Computed values

When orthorhombic Ag4 In4 La3 (Immm) is calculated with DFT-r2SCAN, the plasma frequency is 2.66 eV, the rms Fermi velocity is 3.21 ×10⁵ m/s, the resistivity times mean free path is 24.3 ×10⁻¹⁶ Ω m², the lowest plasma frequency is 2.17 eV, the highest plasma frequency is 3.17 eV and the resistivity times mean free path along best axis is 18.0 ×10⁻¹⁶ Ω m².